Calculated properties

formula; space group; theory; mixing energy relative to AgHgPS4 and AgHgPSe4 in the Pc structure [meV atom⁻¹]
ordered AgHgPSe3.5S0.5; #1; DFT (LDA); 3.098